Within HSE06 (partly with r2SCAN force constants) + T-matrix and Boltzmann transport, carbon-site magnesium in 4H-CSi (P6_3mc) (4H phase, quasicubic C site, charge-neutral, Mg displaced into an interstitial–vacancy-like configuration, defect density 1e20 cm⁻³) (remark: the same calculation in r2SCAN missed its lab check; from a small supercell, whose images affect the defect strongly) is found to have a mean phonon-defect scattering rate from the force-constant change alone (2 THz) of 0.66 ns⁻¹, a mean phonon-defect scattering rate from the force-constant change alone (3 THz) of 4.2 ns⁻¹, a mean phonon-defect scattering rate from the force-constant change alone (4 THz) of 20 ns⁻¹, a mean phonon-defect scattering rate from the force-constant change alone (6 THz) of 250 ns⁻¹, a mean phonon-defect scattering rate from the force-constant change alone (8 THz) of 210 ns⁻¹ and a mean phonon-defect scattering rate from the force-constant change alone (12 THz) of 220 ns⁻¹. The nickel interstitial in alpha-Al2O3 (R-3c) (q = +2, S = 2/2, without phonon–carrier scattering, n_def = 1×10²⁰ cm⁻³) was studied in r2SCAN + T-matrix and Boltzmann transport (remark: this method missed its lab check on dopants that give free carriers; the defect's scattering is probably a little low; leaves out scattering by the defect's spin or reorientation), where its mean phonon-defect scattering rate from the force-constant change alone (2 THz) equals 0.77 ns⁻¹, its mean phonon-defect scattering rate from the force-constant change alone (3 THz) equals 4.0 ns⁻¹, its mean phonon-defect scattering rate from the force-constant change alone (4 THz) equals 13 ns⁻¹, its mean phonon-defect scattering rate from the force-constant change alone (6 THz) equals 92 ns⁻¹, its mean phonon-defect scattering rate from the force-constant change alone (8 THz) equals 170 ns⁻¹ and its mean phonon-defect scattering rate from the force-constant change alone (12 THz) equals 190 ns⁻¹. Bismuth at a substitutional site in diamond-cubic Ge (q = +1, defect density 1×10²⁰ cm⁻³, without phonon-carrier scattering) was studied in r2SCAN + T-matrix and Boltzmann transport (remark: this method missed its lab check on dopants that give free carriers), where its mean phonon-defect scattering rate from the force-constant change alone (0.5 THz) equals 0.0042 ns⁻¹, its mean phonon-defect scattering rate from the force-constant change alone (1 THz) equals 0.082 ns⁻¹, its mean phonon-defect scattering rate from the force-constant change alone (1.5 THz) equals 0.87 ns⁻¹, its mean phonon-defect scattering rate from the force-constant change alone (2 THz) equals 18 ns⁻¹, its mean phonon-defect scattering rate from the force-constant change alone (3 THz) equals 18 ns⁻¹ and its mean phonon-defect scattering rate from the force-constant change alone (4 THz) equals 3.3 ns⁻¹. P on Ga's site in β-Ga2O3 (C2/m) (tetrahedral Ga site, charge +2, no free-carrier scattering, 1e20 defects/cm³) was studied in HSE06 (partly with r2SCAN force constants) + T-matrix and Boltzmann transport (remark: the same calculation in r2SCAN missed its lab check on dopants that give free carriers; the defect's scattering is probably a little low), where its mean phonon-defect scattering rate from the force-constant change alone (1.5 THz) equals 4.2 ns⁻¹, its mean phonon-defect scattering rate from the force-constant change alone (2 THz) equals 20 ns⁻¹, its mean phonon-defect scattering rate from the force-constant change alone (3 THz) equals 88 ns⁻¹, its mean phonon-defect scattering rate from the force-constant change alone (4 THz) equals 100 ns⁻¹ and its mean phonon-defect scattering rate from the force-constant change alone (6 THz) equals 98 ns⁻¹. Gallium-site phosphorus in ZB AsGa (1 × 10²⁰ cm⁻³ defects in the +1 charge state, 1 unpaired electron each, excluding scattering by free carriers) was studied in PBEsol (partly with r2SCAN force constants) + T-matrix and Boltzmann transport (remark: the same calculation in r2SCAN missed its lab check on dopants that give free carriers; the defect's scattering is probably a little low; leaves out scattering by the defect's spin or reorientation; from a small supercell, whose images affect the defect strongly), where its mean phonon-defect scattering rate from the force-constant change alone (0.5 THz) equals 0.20 ns⁻¹, its mean phonon-defect scattering rate from the force-constant change alone (1 THz) equals 5.2 ns⁻¹, its mean phonon-defect scattering rate from the force-constant change alone (1.5 THz) equals 69 ns⁻¹, its mean phonon-defect scattering rate from the force-constant change alone (2 THz) equals 55 ns⁻¹, its mean phonon-defect scattering rate from the force-constant change alone (3 THz) equals 26 ns⁻¹ and its mean phonon-defect scattering rate from the force-constant change alone (4 THz) equals 29 ns⁻¹. The nitrogen interstitial in c-AsB (q = -1, defect density 1×10²⁰ cm⁻³, without phonon-carrier scattering) was studied in HSE06 (partly with r2SCAN force constants) + T-matrix and Boltzmann transport (remark: the same calculation in r2SCAN missed its lab check on dopants that give free carriers; from a small supercell, whose images affect the defect strongly; rough, as an atom is too loosely held to be harmonic; rough, as it relaxed to another structure than r2SCAN's; that move may be an artifact of one k-point; rough, as its distortion may be an artifact of one k-point), where its mean phonon-defect scattering rate from the force-constant change alone (1.5 THz) equals 0.087 ns⁻¹, its mean phonon-defect scattering rate from the force-constant change alone (2 THz) equals 0.34 ns⁻¹, its mean phonon-defect scattering rate from the force-constant change alone (3 THz) equals 8.5 ns⁻¹, its mean phonon-defect scattering rate from the force-constant change alone (4 THz) equals 50 ns⁻¹, its mean phonon-defect scattering rate from the force-constant change alone (6 THz) equals 43 ns⁻¹ and its mean phonon-defect scattering rate from the force-constant change alone (8 THz) equals 29 ns⁻¹. Au on In's site in ZnInGaO4 (R3m) (ordered model, charge +2, no free-carrier scattering, 1e20 defects/cm³) was studied in PBEsol (partly with r2SCAN force constants) + T-matrix and Boltzmann transport (remark: the same calculation in r2SCAN missed its lab check on dopants that give free carriers; the defect's scattering is probably a little low; the change in the bonds probably reaches beyond the atoms calculated; the real, disordered material conducts heat much less well), where its mean phonon-defect scattering rate from the force-constant change alone (0.5 THz) equals 0.028 ns⁻¹, its mean phonon-defect scattering rate from the force-constant change alone (1 THz) equals 0.40 ns⁻¹, its mean phonon-defect scattering rate from the force-constant change alone (1.5 THz) equals 2.2 ns⁻¹, its mean phonon-defect scattering rate from the force-constant change alone (2 THz) equals 15 ns⁻¹, its mean phonon-defect scattering rate from the force-constant change alone (3 THz) equals 38 ns⁻¹ and its mean phonon-defect scattering rate from the force-constant change alone (4 THz) equals 87 ns⁻¹. Magnesium-site silver in B1 MgO (q = -1, defect density 1×10²⁰ cm⁻³, without phonon-carrier scattering) was studied in PBEsol (partly with r2SCAN force constants) + T-matrix and Boltzmann transport (remark: the same calculation in r2SCAN missed its lab check on dopants that give free carriers; the defect's scattering is probably a little low), where its mean phonon-defect scattering rate from the force-constant change alone (2 THz) equals 0.30 ns⁻¹, its mean phonon-defect scattering rate from the force-constant change alone (3 THz) equals 1.6 ns⁻¹, its mean phonon-defect scattering rate from the force-constant change alone (4 THz) equals 5.9 ns⁻¹, its mean phonon-defect scattering rate from the force-constant change alone (6 THz) equals 130 ns⁻¹, its mean phonon-defect scattering rate from the force-constant change alone (8 THz) equals 110 ns⁻¹ and its mean phonon-defect scattering rate from the force-constant change alone (12 THz) equals 170 ns⁻¹. Within HSE06 (partly with r2SCAN force constants) + T-matrix and Boltzmann transport, hydrogen at a substitutional site in cubic C (Fd-3m) (q = -1, spin moment 2 μB, H relaxed off-site, defect density 1e20 cm⁻³, without phonon-carrier scattering) (remark: the same calculation in r2SCAN missed its lab check on dopants that give free carriers; leaves out scattering by the defect's spin or reorientation; from a small supercell, whose images affect the defect strongly) is found to have a mean phonon-defect scattering rate from the force-constant change alone (4 THz) of 0.33 ns⁻¹, a mean phonon-defect scattering rate from the force-constant change alone (6 THz) of 2.1 ns⁻¹, a mean phonon-defect scattering rate from the force-constant change alone (8 THz) of 15 ns⁻¹, a mean phonon-defect scattering rate from the force-constant change alone (12 THz) of 58 ns⁻¹, a mean phonon-defect scattering rate from the force-constant change alone (16 THz) of 160 ns⁻¹ and a mean phonon-defect scattering rate from the force-constant change alone (24 THz) of 100 ns⁻¹. Within r2SCAN + T-matrix and Boltzmann transport, boron-site antimony in zincblende BP (1 × 10²⁰ cm⁻³ defects in the +1 charge state, 1 unpaired electron each, excluding scattering by free carriers) (remark: this method missed its lab check on dopants that give free carriers; leaves out scattering by the defect's spin or reorientation) is found to have a mean phonon-defect scattering rate from the force-constant change alone (1.5 THz) of 0.14 ns⁻¹, a mean phonon-defect scattering rate from the force-constant change alone (2 THz) of 0.49 ns⁻¹, a mean phonon-defect scattering rate from the force-constant change alone (3 THz) of 3.4 ns⁻¹, a mean phonon-defect scattering rate from the force-constant change alone (4 THz) of 32 ns⁻¹, a mean phonon-defect scattering rate from the force-constant change alone (6 THz) of 92 ns⁻¹ and a mean phonon-defect scattering rate from the force-constant change alone (8 THz) of 120 ns⁻¹. Within HSE06 (partly with r2SCAN force constants) + T-matrix and Boltzmann transport, H on N's site in BN (F-43m) (charge -2, H relaxed off the site, like an interstitial beside a vacancy, no free-carrier scattering, 1e20 defects/cm³) (remark: the same calculation in r2SCAN missed its lab check on dopants that give free carriers; the defect's scattering is probably a little low; from a small supercell, whose images affect the defect strongly) is found to have a mean phonon-defect scattering rate from the force-constant change alone (3 THz) of 0.53 ns⁻¹, a mean phonon-defect scattering rate from the force-constant change alone (4 THz) of 2.1 ns⁻¹, a mean phonon-defect scattering rate from the force-constant change alone (6 THz) of 180 ns⁻¹, a mean phonon-defect scattering rate from the force-constant change alone (8 THz) of 45 ns⁻¹, a mean phonon-defect scattering rate from the force-constant change alone (12 THz) of 160 ns⁻¹ and a mean phonon-defect scattering rate from the force-constant change alone (16 THz) of 150 ns⁻¹. Iodine at a substitutional site in diamond cubic Si (q = +1, defect density 1×10²⁰ cm⁻³, without phonon-carrier scattering) was studied in PBEsol (partly with r2SCAN force constants) + T-matrix and Boltzmann transport (remark: the same calculation in r2SCAN missed its lab check on dopants that give free carriers; rough, as its electronic state depends on the k-points), where its mean phonon-defect scattering rate from the force-constant change alone (1 THz) equals 0.56 ns⁻¹, its mean phonon-defect scattering rate from the force-constant change alone (1.5 THz) equals 3.4 ns⁻¹, its mean phonon-defect scattering rate from the force-constant change alone (2 THz) equals 17 ns⁻¹, its mean phonon-defect scattering rate from the force-constant change alone (3 THz) equals 210 ns⁻¹, its mean phonon-defect scattering rate from the force-constant change alone (4 THz) equals 140 ns⁻¹ and its mean phonon-defect scattering rate from the force-constant change alone (6 THz) equals 150 ns⁻¹.